DFT results

DFT (PBEsol) run on zirconium niobium carbide (Zr3NbC4) (Cmmm), neutral Va(C) (next to 1 Nb and 5 Zr), 32-atom simulation cell, with respect to the elemental phases finished: defect formation energy = 0.9 eV